Calculated properties

magnesium monoxide (MgO), fluorine on the oxygen site, defects of charge +1 at 1 × 10²⁰ cm⁻³, no scattering by free electrons or holes by HSE06 (partly with r²SCAN force constants) + T-matrix and Boltzmann transport (remark: the same calculation in r2SCAN missed its lab check on dopants that give free carriers; the defect's scattering is probably a little low) => κ_lat at room temperature with boundary scattering (L = 20 nm) 18.3 W/mK, κ_lat at room temperature with boundary scattering (L = 100 nm) 29.9 W/mK, κ_lat at room temperature with boundary scattering (L = 1000 nm) 41.0 W/mK
aluminium nitride (AlN), hafnium on the aluminum site, defects of charge +1 at 1 × 10²⁰ cm⁻³, no scattering by free electrons or holes by PBEsol (partly with r²SCAN force constants) + T-matrix and Boltzmann transport (remark: the same calculation in r2SCAN missed its lab check on dopants that give free carriers; the defect's scattering is probably a little low) => 300 K lattice thermal conductivity k_⊥c 103 W/mK, κ_ph(300 K) along c 108 W/mK
4H-carborundum, cobalt on the silicon site, 4H structure, defect on Si_h with net charge -2 and 3 unpaired electrons, carrier scattering not included, 1e20 defects per cm³ by HSE06 (partly with r²SCAN force constants) + T-matrix and Boltzmann transport (remark: the same calculation in r2SCAN missed its lab check on dopants that give free carriers; the defect's scattering is probably a little low; leaves out scattering by the defect's spin or reorientation; from a small supercell, whose images affect the defect strongly) => 300 K lattice thermal conductivity k_⊥c 233 W/mK, κ_ph(300 K) along c 206 W/mK
monoclinic hafnium(IV) oxide, niobium on the hafnium site, charge state +1, free-carrier scattering neglected, directionally averaged by r²SCAN + T-matrix and Boltzmann transport (remark: this method missed its lab check on dopants that give free carriers; the defect's scattering is probably a little low; the host's anharmonic force constants fit less well than usual) => lattice heat conductivity for 1 × 10¹⁷ defects per cubic centimetre at room temperature 13.0 W/mK, 300 K lattice thermal conductivity at a defect density of 1E18 cm-3 13.0 W/mK, κ_lat(300 K) at a defect concentration of 1×10¹⁹ cm⁻³ 13.0 W/mK, lattice thermal conductivity (LTC) with 1 × 10^20 defects/cm^3 at room temperature 12.4 W/mK, κ_lat(300 K) at a defect concentration of 1×10²¹ cm⁻³ 9.60 W/mK
gallium monophosphide (GaP), copper on the gallium site, -2 charge state, excluding phonon scattering by free carriers by HSE06 (partly with r²SCAN force constants) + T-matrix and Boltzmann transport (remark: the same calculation in r2SCAN missed its lab check on dopants that give free carriers; the defect's scattering is probably a little low; the change in the bonds probably reaches beyond the atoms calculated) => lattice heat conductivity for 1 × 10¹⁷ defects per cubic centimetre at room temperature 114 W/mK, 300 K lattice thermal conductivity at a defect density of 1E18 cm-3 113 W/mK, κ_lat(300 K) at a defect concentration of 1×10¹⁹ cm⁻³ 109 W/mK, lattice thermal conductivity (LTC) with 1 × 10^20 defects/cm^3 at room temperature 82.5 W/mK, κ_lat(300 K) at a defect concentration of 1×10²¹ cm⁻³ 38.3 W/mK
diamond (carbon), substitutional palladium impurity, +2 charge state, excluding phonon scattering by free carriers by PBEsol (partly with r²SCAN force constants) + T-matrix and Boltzmann transport (remark: the same calculation in r2SCAN missed its lab check on dopants that give free carriers; from a small supercell, whose images affect the defect strongly) => lattice heat conductivity for 1 × 10¹⁷ defects per cubic centimetre at room temperature 2290 W/mK, 300 K lattice thermal conductivity at a defect density of 1E18 cm-3 2140 W/mK, κ_lat(300 K) at a defect concentration of 1×10¹⁹ cm⁻³ 1540 W/mK, lattice thermal conductivity (LTC) with 1 × 10^20 defects/cm^3 at room temperature 536 W/mK
zincblende GeSi, beryllium on the germanium site, ordered structure, -2 charge state, defect concentration 1×10²⁰ cm⁻³, electron-phonon scattering neglected by PBEsol (partly with r²SCAN force constants) + T-matrix and Boltzmann transport (remark: the same calculation in r2SCAN missed its lab check on dopants that give free carriers; from a small supercell, whose images affect the defect strongly; the real, disordered material conducts heat much less well) => κ_lat at room temperature with boundary scattering (L = 20 nm) 7.86 W/mK, κ_lat at room temperature with boundary scattering (L = 100 nm) 17.7 W/mK, κ_lat at room temperature with boundary scattering (L = 1000 nm) 37.7 W/mK
BN in F-43m, C on N's site, charge -1, no free-carrier scattering, 1e20 defects/cm³ by r²SCAN + T-matrix and Boltzmann transport (remark: this method missed its lab check on dopants that give free carriers; the defect's scattering is probably a little low) => phonon thermal conductivity at room temperature with defect-induced force-constant changes but no mass difference 796 W/mK
germanium (Ge), substitutional cadmium impurity, defects of charge -2 at 1 × 10²⁰ cm⁻³, no scattering by free electrons or holes by HSE06 (partly with r²SCAN force constants) + T-matrix and Boltzmann transport (remark: the same calculation in r2SCAN missed its lab check on dopants that give free carriers) => phonon thermal conductivity at room temperature with the defect's mass mismatch but unchanged force constants 60.0 W/mK, phonon thermal conductivity at room temperature with defect-induced force-constant changes but no mass difference 42.9 W/mK
α-Al2O3 in R-3c, Gd on Al's site, neutral, 1e20 defects/cm³, averaged over directions by PBEsol (partly with r²SCAN force constants) + T-matrix and Boltzmann transport (remark: the same calculation in r2SCAN missed its lab check; may not be converged in the phonon mesh) => phonon thermal conductivity at room temperature with the defect's mass mismatch but unchanged force constants 26.6 W/mK, phonon thermal conductivity at room temperature with defect-induced force-constant changes but no mass difference 28.4 W/mK
ZnInGaO4 in R3m, W on In's site, ordered model, charge +3, no free-carrier scattering, averaged over directions by HSE06 (partly with r²SCAN force constants) + T-matrix and Boltzmann transport (remark: the same calculation in r2SCAN missed its lab check on dopants that give free carriers; the defect's scattering is probably a little low; the change in the bonds probably reaches beyond the atoms calculated; the real, disordered material conducts heat much less well) => lattice heat conductivity for 1 × 10¹⁷ defects per cubic centimetre at room temperature 25.4 W/mK, 300 K lattice thermal conductivity at a defect density of 1E18 cm-3 25.1 W/mK, κ_lat(300 K) at a defect concentration of 1×10¹⁹ cm⁻³ 23.1 W/mK, lattice thermal conductivity (LTC) with 1 × 10^20 defects/cm^3 at room temperature 15.9 W/mK, κ_lat(300 K) at a defect concentration of 1×10²¹ cm⁻³ 7.31 W/mK
zinc-blende BP in F-43m, F on P's site, neutral, F relaxed off the site, 1e20 defects/cm³ by r²SCAN + T-matrix and Boltzmann transport (remark: this method missed its lab check) => κ_lat at room temperature with boundary scattering (L = 20 nm) 24.3 W/mK, κ_lat at room temperature with boundary scattering (L = 100 nm) 48.0 W/mK, κ_lat at room temperature with boundary scattering (L = 1000 nm) 76.7 W/mK
aluminium antimonide (AlSb), nickel interstitial, N_defect = 1E+20 cm-3, zero defect charge by r²SCAN + T-matrix and Boltzmann transport (remark: this method missed its lab check) => κ_lat at room temperature with boundary scattering (L = 20 nm) 4.50 W/mK, κ_lat at room temperature with boundary scattering (L = 100 nm) 9.32 W/mK, κ_lat at room temperature with boundary scattering (L = 1000 nm) 17.7 W/mK
zinc-blende GaAs in F-43m, O on As's site, charge +1, no free-carrier scattering, 1e20 defects/cm³ by r²SCAN + T-matrix and Boltzmann transport (remark: this method missed its lab check on dopants that give free carriers; the defect's scattering is probably a little low) => κ_lat at room temperature with boundary scattering (L = 20 nm) 5.28 W/mK, κ_lat at room temperature with boundary scattering (L = 100 nm) 9.64 W/mK, κ_lat at room temperature with boundary scattering (L = 1000 nm) 15.2 W/mK
gallium mononitride (GaN), potassium on the gallium site, defects of charge -2 at 1 × 10²⁰ cm⁻³, no scattering by free electrons or holes by r²SCAN + T-matrix and Boltzmann transport (remark: this method missed its lab check on dopants that give free carriers; the defect's scattering is probably a little low) => 300 K lattice thermal conductivity k_⊥c 95.3 W/mK, κ_ph(300 K) along c 92.6 W/mK
wurtzite ZnO in P63mc, As on O's site, charge -1, no free-carrier scattering, 1e20 defects/cm³, averaged over directions by HSE06 (partly with r²SCAN force constants) + T-matrix and Boltzmann transport (remark: the same calculation in r2SCAN missed its lab check on dopants that give free carriers) => phonon thermal conductivity at room temperature with the defect's mass mismatch but unchanged force constants 47.3 W/mK
corundum-type gallium sesquioxide, O vacancy, N_defect = 1E+20 cm-3, zero defect charge by HSE06 (partly with r²SCAN force constants) + T-matrix and Boltzmann transport (remark: the same calculation in r2SCAN missed its lab check; may not be converged in the phonon mesh; the change in the bonds probably reaches beyond the atoms calculated; a lower structure may have been missed; this charge state may not be the stable one) => 300 K lattice thermal conductivity k_⊥c 12.2 W/mK, κ_ph(300 K) along c 14.1 W/mK
elemental silicon (Si), substitutional platinum impurity, defect charge +1, spin moment 1 μ_B, 1×10²⁰ defects per cm³, phonon-electron scattering not included by HSE06 (partly with r²SCAN force constants) + T-matrix and Boltzmann transport (remark: the same calculation in r2SCAN missed its lab check on dopants that give free carriers; leaves out scattering by the defect's spin or reorientation; rough, as its electronic state depends on the k-points) => κ_lat at room temperature with boundary scattering (L = 20 nm) 12.0 W/mK, κ_lat at room temperature with boundary scattering (L = 100 nm) 20.2 W/mK, κ_lat at room temperature with boundary scattering (L = 1000 nm) 26.0 W/mK
β-trisilicon tetranitride, indium on the silicon site, charge state -1, free-carrier scattering neglected, directionally averaged by HSE06 (partly with r²SCAN force constants) + T-matrix and Boltzmann transport (remark: the same calculation in r2SCAN missed its lab check on dopants that give free carriers; the defect's scattering is probably a little low; may not be converged in the phonon mesh; this method makes the pure crystal's conductivity far too high) => lattice heat conductivity for 1 × 10¹⁷ defects per cubic centimetre at room temperature 203 W/mK, 300 K lattice thermal conductivity at a defect density of 1E18 cm-3 192 W/mK, κ_lat(300 K) at a defect concentration of 1×10¹⁹ cm⁻³ 143 W/mK, lattice thermal conductivity (LTC) with 1 × 10^20 defects/cm^3 at room temperature 63.4 W/mK
indium monophosphide (InP), silicon on the indium site, defects of charge +1 at 1 × 10²⁰ cm⁻³, no scattering by free electrons or holes by r²SCAN + T-matrix and Boltzmann transport (remark: this method missed its lab check on dopants that give free carriers; the defect's scattering is probably a little low) => phonon thermal conductivity at room temperature with defect-induced force-constant changes but no mass difference 39.0 W/mK
aluminium arsenide (AlAs), beryllium on the aluminum site, -1 charge state, excluding phonon scattering by free carriers by r²SCAN + T-matrix and Boltzmann transport (remark: this method missed its lab check on dopants that give free carriers; the defect's scattering is probably a little low) => lattice heat conductivity for 1 × 10¹⁷ defects per cubic centimetre at room temperature 100 W/mK, 300 K lattice thermal conductivity at a defect density of 1E18 cm-3 100 W/mK, κ_lat(300 K) at a defect concentration of 1×10¹⁹ cm⁻³ 96.6 W/mK, lattice thermal conductivity (LTC) with 1 × 10^20 defects/cm^3 at room temperature 76.6 W/mK, κ_lat(300 K) at a defect concentration of 1×10²¹ cm⁻³ 39.9 W/mK
cubic boron monoarsenide, sulfur on the arsenic site, defects of charge +1 at 1 × 10²⁰ cm⁻³, no scattering by free electrons or holes by PBEsol (partly with r²SCAN force constants) + T-matrix and Boltzmann transport (remark: the same calculation in r2SCAN missed its lab check on dopants that give free carriers) => κ_lat at room temperature with boundary scattering (L = 20 nm) 20.0 W/mK, κ_lat at room temperature with boundary scattering (L = 100 nm) 61.1 W/mK, κ_lat at room temperature with boundary scattering (L = 1000 nm) 150 W/mK
bixbyite In2O3 in Ia-3, Nb on In's site, C2-symmetric In site, charge +2, no free-carrier scattering, 1e20 defects/cm³ by r²SCAN + T-matrix and Boltzmann transport (remark: this method missed its lab check on dopants that give free carriers; the defect's scattering is probably a little low) => κ_lat at room temperature with boundary scattering (L = 20 nm) 3.51 W/mK, κ_lat at room temperature with boundary scattering (L = 100 nm) 5.82 W/mK, κ_lat at room temperature with boundary scattering (L = 1000 nm) 9.84 W/mK